Hf3STe3Se2 (P1); r²SCAN+D3(BJ)+SOC (remark: doubtful: it includes the strain energy of another functional's geometry); energy of mixing from Hf3SSe5 and Hf3STe5 in the R3 structure: 7.099 meV/atom
Hf3STe2Se3 (P1); r²SCAN+D3(BJ)+SOC (remark: doubtful: it includes the strain energy of another functional's geometry); energy of mixing from Hf3SSe5 and Hf3STe5 in the R3 structure: 7.205 meV/atom